Simulation summary

## orthorhombic Pt2Pd3V (No. 65)
r²SCAN + SOC results
magnetic anisotropy constant: 2.77 MJ/m³
magnetic anisotropy energy: 1.5 meV per magnetic atom

## orthorhombic GaCrV6 (No. 38)
r²SCAN + SOC results
magnetic anisotropy constant: 0.020 MJ/m³

## orthorhombic Pt3Ru2V3 (No. 71)
r²SCAN + SOC results
magnetic anisotropy constant: 0.50 MJ/m³
magnetic anisotropy energy: 0.35 meV per magnetic atom

## orthorhombic iron distannide (FeSn2) (No. 70)
r²SCAN + SOC results
magnetic anisotropy constant: 0.17 MJ/m³
magnetic anisotropy energy: 0.063 meV per magnetic atom
magnetic anisotropy field: 0.93 T

## orthorhombic Fe5La2Si4 (No. 69)
r²SCAN + SOC results
magnetic anisotropy constant: 0.75 MJ/m³
magnetic anisotropy energy: 0.17 meV per magnetic atom

## V2MoRh (P4/mmm)
r²SCAN + SOC results
magnetic anisotropy constant: -0.38 MJ/m³
magnetic anisotropy energy: -0.044 meV per magnetic atom

## tetragonal Zn8Co4Sr (No. 139)
r²SCAN + SOC results
magnetic anisotropy constant: 0.27 MJ/m³
magnetic anisotropy energy: 0.080 meV per magnetic atom
magnetic anisotropy field: 2.0 T
magnetic hardness parameter: 1.75
bound on the energy product: 22 kJ/m³

## tetragonal Co8Mn (No. 139)
r²SCAN + SOC results
magnetic anisotropy constant: -0.23 MJ/m³
magnetic anisotropy energy: -0.016 meV per magnetic atom

## hexagonal NiCrAs (No. 189)
r²SCAN + SOC results
magnetic anisotropy constant: -0.23 MJ/m³
magnetic anisotropy energy: -0.057 meV per magnetic atom

## tetragonal Ni9Cr2V (No. 123)
r²SCAN + SOC results
magnetic anisotropy constant: -0.11 MJ/m³
magnetic anisotropy energy: -0.044 meV per magnetic atom

## hexagonal Cr2AuAgSe4 (No. 187)
r²SCAN + SOC results
magnetic anisotropy constant: -0.28 MJ/m³
magnetic anisotropy energy: -0.16 meV per magnetic atom

## orthorhombic ZrCrAgSe4 (No. 74)
r²SCAN + SOC results
magnetic anisotropy constant: 0.013 MJ/m³
magnetic anisotropy energy: 0.013 meV per magnetic atom

## monoclinic FeAcN3 (No. 12)
r²SCAN + SOC results
magnetic anisotropy constant: 0.43 MJ/m³
magnetic anisotropy energy: 0.23 meV per magnetic atom

## monoclinic Fe2Sc2B2C (No. 12)
r²SCAN + SOC results
magnetic anisotropy constant: 0.029 MJ/m³
magnetic anisotropy energy: 0.0073 meV per magnetic atom

## tetragonal ZnCo2V2 (No. 127)
r²SCAN + SOC results
magnetic anisotropy constant: 0.31 MJ/m³
magnetic anisotropy energy: 0.059 meV per magnetic atom

## orthorhombic Co2La2SiC (No. 71)
r²SCAN + SOC results
magnetic anisotropy constant: 0.17 MJ/m³
magnetic anisotropy energy: 0.058 meV per magnetic atom